First-principles data

CoCp2 adsorbed on bare Ti(0001), intact molecule, surface coverage 0.84 nm^-2 by r²SCAN+rVV10 (remark: partly dissociated, with a bond stretched by over 18%; may include a change of the slab's magnetic state; the slab's magnetism is unchecked; the slab's magnetism is probably much exaggerated) => adsorption-induced work function change -0.74 eV, magnitude of the net Hirshfeld spin moment on the adsorbate 0.34 μB